amorphous 38.5In2O3–46.2SiO2–8.5Ga2O3–6.9Al2O3 (mol%) was studied in r2SCAN+rVV10 (remark: a learned potential made the glass), where its density equals 4.983 g/cm³, its Young's modulus equals 95.5 GPa, its mean coordination of the cations equals 4.94, its mean bond length equals 1.973 Å and its formation energy equals -2.32 eV/atom.